Calculated properties

With r2SCAN+rVV10, we obtain for K2GdCl5 (Pnma) (remark: the magnetic order is undecided) a maximum atomic magnetic moment μ_max of 6.96 μ_B, a Js of 0.39 T and an energy of the lowest non-ferromagnetic order relative to the ferromagnetic state of 0.0 meV per magnetic atom.

Calculations on Cu2MgSiSe3S (Cm) with r2SCAN with independent particles and HSE06's gap yield a variation of the optical absorption onset with polarisation of 0.23 eV, an ε∞ (IPA) of 6.43, a theoretical maximum solar cell efficiency for a film 30 nm thick of 3.29 % and an absorption coefficient at 589 nm of 0.00 per μm.

With r2SCAN meta-GGA, we obtain for TlNb6Se8 (P-3) an electrical resistivity due to phonon scattering at 300 K in the direction of highest conductivity, calculated with r²SCAN of 92.05 micro-ohm cm.

With HSE06 with spin-orbit coupling, we obtain for hexagonal GaTe (P63/mmc) (donors: 10, acceptors: 10, bias: 0.8) a theoretical excess of the smallest direct bandgap over the fundamental bandgap of 0.62 eV and an n-region electron density-of-states mass mde of 0.59 m₀.

Calculations on cubic YbF2 with r2SCAN meta-GGA yield a net magnetization of 0.00 μB/atom.

With r2SCAN+rVV10, we obtain for MgZn2S3 (Imm2) a bulk modulus of 74 GPa.

Calculations on TaMn2Pd9 (P4/mmm) (gap: HSE06) with r2SCAN, with independent particles yield a layer thickness d (OD = 3, λ = 193 nm) of 61 nm, a film RI at 193 nm of 1.09 and a thin-film extinction coefficient (k) at λ = 193 nm of 1.84.

With Boltzmann equation in r2SCAN+rVV10, we obtain for Mg3HgTe4 (I-42m) (temperature: 300) an average lattice thermal conductivity at 300 K from the Boltzmann transport equation with r2SCAN of 1.90 W/mK, a smallest eigenvalue of the κL tensor at 300 K (r2SCAN-BTE) of 1.78 W/mK, a ratio of largest to smallest principal lattice thermal conductivity at 300 K from the phonon Boltzmann equation at the r²SCAN level of 1.10, an average phonon broadening relative to mode frequency at 300 K from the BTE with the r2SCAN functional of 1.91 % and a r2SCAN BTE coherent share of κ_lat at 300 K of 4.12 %.